Simulation summary

DFT (r2SCAN) predicts that the interface between N-terminated rocksalt TaN(111) and fcc Cu(111) (layers listed bottom to top, 9:13 commensurate supercell, up to 1.2% strain, close-packed directions misaligned by 14° between successive crystals) (remark: an idealized interface; a layer is distorted or partly rebuilt) has a net Bader charge per unit area of the lower TaN of 2.0 e/nm² and an upper copper net Bader charge per unit area of -2.0 e/nm².